CsRbSnF6 (11-20) surface [P3m1], 9.3 Å film | GGA-PBEsol | ionization potential: 8.16 eV